According to rev-vdW-DF2 on r²SCAN+rVV10 geometries, the reaction Si-O + CH3OH → Si-OCH3 + H-O of one molecule with one Si-O bond in amorphous La2Si2O7 (at the bond with the lowest transition state found) (remark: barely checked against measurements; a learned potential made the glass; probably about 0.2 eV too low, to judge by coupled cluster on molecules; the search is unsure in glasses with a metal; the molecule may have easier ways to react; includes the molecule's move from another atom, where it may react more easily) has an activation barrier ΔE‡ referenced to the molecule's most stable precursor state at the bond of 0.96 eV.
According to r²SCAN, the point defect Ir_{Ga} in zinc-blende gallium phosphide (net spin 0 μB at charge +2 and 1 μB at charge +1) has a total mass-weighted distortion ΔQ (+2/+1) of 1.92 amu^½ Å and a ΔR_max between charge states +2 and +1 of 0.11 Å.
According to DD-r²SCAN, the V_{N}-P_{Si} associate in beta-silicon nitride (No. 176) (on the N site with 3 Si neighbours at a mean 1.74 Å, net spin 0 μB at charge -2 and 1 μB at charge -3) (remark: a lower electronic state was found; it has rearranged away from the named sites; such values missed their lab check) has a vertical emission energy for radiative capture of an electron by the defect in charge state -2 of 0.81 eV, a vertical excitation energy from the defect level to the CBM, initial charge state -3 of 3.88 eV, a classical (Franck-Condon) emission energy for radiative hole capture at charge -3 of 3.07 eV and a vertical photoionization energy for hole emission from charge state -2 of 6.14 eV.
At the r²SCAN level, interstitial H paired with W substituting for Mo in molybdenum (Mo) (No. 229) (108-site supercell, 5.30 Å apart, sharing no host neighbours, H beside 4 Mo) shows a shortest H-Mo interatomic distance of 1.83 Å.
At the r²SCAN level, Ga migration by the interstitial mechanism in IrO2 (P42/mnm) (remark: not checked against measurements) shows an activation energy for migration in the [001] direction of 0.30 eV, a 3D migration barrier of 1.88 eV and a highest saddle-point energy along the Ga diffusion path relative to bulk Ga of 2.14 eV.
At the r²SCAN+rVV10 level, a gain peak (mostly the Ge-H stretch of GeH bonded to Ge and Si) in the infrared difference spectrum (after less before, reacting groups only, field normal to the surface, 20 cm-1 line width) of the step GeH3* → GeH* + H2(g) (at the two atoms of one dimer (Ge-GeH3 and Ge-H)) on otherwise hydrogen-saturated 2×1 silicon (001) surface (2.4 nm² cell) (remark: not checked against measurements; the product may have lower forms) shows a per-cell gain in infrared absorption intensity, given as that of one equally tall line of 14 km/mol.
At the RPBE//rev-vdW-DF2 level, the reaction MoO2Cl* → MoO2* + Cl* on Si-terminated Mo3Si(110) precovered with 8.9 O per nm² (1.35 nm² cell) (remark: the surface itself rearranges; the layer rearranges into a higher form than its reference, and a lower one may exist; the layer has a lower arrangement that the search missed) shows an activation energy from the adsorbed reactant of 1.09 eV.
At the PBEsol on HSE06 geometries level, vanadium substituting for Si next to a C-on-Si antisite in 4H-silicon carbide (4H polytype, charge 0, spin 1/2, on the quasi-cubic site of Si and the quasi-cubic site of Si, about C1 symmetry, nucleus: V with 4 C at 1.96 to 1.99 Å, part of the defect and with the most spin) (remark: transition-metal guests' couplings missed their lab check; the orbital term is left out, and may be large) shows an isotropic ⁵¹V hyperfine coupling constant of -49.6 MHz and an axial anisotropy (A∥ − A_iso)/2 of the ⁵¹V hyperfine tensor of 75.8 MHz.
At the ωB97X-D3(BJ) level, an intermediate in the gas-phase ligand-exchange reaction WBr5 + BCl3 → WBr4Cl + BBrCl2 (doublet, with both the old and the new bonds) shows a ΔS with respect to the free reactants at 298 K and 1 bar of -179.1 J/(mol K), a Hirshfeld charge of the first reactant fragment of 0.16 e and an excess of spin-up over spin-down electrons on the first reactant's atoms of 0.97.
At the LC-ωPBE-D3(BJ)/SMD//B3LYP-D4 level, hydrolysis of the Si–O bond in SiF3-OGa(OH)2(H2O) (gallium silicate cluster model) by water in aqueous solution (3 further explicit waters, in pure water, associative path) (remark: this method missed its lab check; the change with temperature is unreliable; the metal has fewer neighbors than in many solids, so may react far more easily than its film; the metal may hold too few waters; forms with a further bridge, which can be much lower, were left out) shows a lg(k/s⁻¹) per bond from Eyring theory in pure H2O at 80 °C of 6.6 and a lg(k/s⁻¹) per bond from Eyring theory in pure H2O at 160 °C of 7.0.
According to HSE06, Mn on Ga's site next to Sc on Ga's site in wurtzite GaN (P63mc) (charge -1, spin 5/2, about Cs symmetry, nucleus: Ga with 4 N at 1.91 to 1.97 Å, 3.17 Å from the atom with the most spin) (remark: the isotropic part lacks core polarization) has a ⁶⁹Ga principal hyperfine coupling constant (smallest in magnitude) of 6.57 MHz, a ⁶⁹Ga principal hyperfine coupling constant (second largest in magnitude) of 7.34 MHz and a principal value of A(⁶⁹Ga) with the greatest magnitude of 8.75 MHz.
According to PBEsol, an uncharged 180° domain wall in a CuInP2S6-type monolayer of CuGaP2S6 (started between two rows of mobile ions, two walls per 4 cells) (remark: not checked against measurements; the wall may be at a saddle, and functionals differ widely) has a σDW (negative if stripe domains are more stable) of -9.88 meV/Å, a wDW from the steepest inter-row gradient of 5.1 Å and a ratio of the peak polar displacement between domain walls to that of the monodomain layer of 1.01.
At the rev-vdW-DF2 level, cyclo[CCCHCH(O)CH] adsorbed on Ir(100) shows a shortest interfacial O–Ir bond, adsorbate O to surface Ir of 2.20 Å, a shortest interfacial C–Ir bond, adsorbate C to surface Ir of 2.06 Å, an internal O-C bond length of the adsorbate of 1.50 Å, a longest C-H bond length in the adsorbate of 1.10 Å and a longest C–C bond in the adsorbed species of 1.54 Å.
According to HISS, N_O-H complex near the a-Al2O3/a-In3GaZn2O8 interface (6.9 Å into the amorphous In3GaZn2O8 from interface 1) (remark: one site in one model; includes a wider rearrangement of the stack; an unsure charge correction; its depth differs with its charge; not checked against measurements) has a dissociation energy for release of a free H atom, defect charge q = +5 in both initial and final states of 4.19 eV, a detachment energy of hydrogen as a free atom when the Fermi level lies at the valence band edge of amorphous In3GaZn2O8 of 6.17 eV and a binding energy Eb referenced to an isolated H atom, positive for a bound state, for the Fermi level at the middle of the amorphous In3GaZn2O8 band gap of 4.57 eV.
According to ωB97M(2) with measured sublimation enthalpies and rev-vdW-DF2's formation energy of the solid, the reaction Sc(Me-amd)3(g) + 1/2 Si2H6(g) → ScSi(s) + 3 C2H4(g) + 6 HCN(g) + 6 H2(g) (Me-amd: N,N'-dimethylacetamidinate) (remark: the same calculation in ωB97M-V missed its lab check) has a ΔH_298K for the reaction of 11.78 eV.
At the ωB97M-V//r²SCAN+rVV10 level, the ligand transfer F* + BCl3 → Cl* + BFCl2, which hands Cl to a top Y atom (originally bonded to 8 F) on YF3(010) (1.66 nm² cell) (remark: r2SCAN+rVV10 missed its lab check on barriers; a lower path may exist; a more strongly bound state lies off this path; the saddle may be that of another motion) shows an Ea,overall (largest rise from any state to a later one, incl. desorption) of 0.48 eV.